DFT results

Mg2Pt4Pd2B in I4/mmm, (101) surface, 9.3 Å film; v2-sregTM (remark: doubtful); electronic density of states near the Fermi level (within about 0.2 eV) 0.554 states/eV per atom